Computed values

Task: estimate the r²SCAN result for Y5AsSe4 (No. 71).
Answer: G-modulus 42 GPa and Young's modulus 107 GPa

Task: estimate the r²SCAN result for the Zr-Rh-Sn compound ZrRhSn (No. 190).
Answer: G-modulus 68 GPa and Young's modulus 177 GPa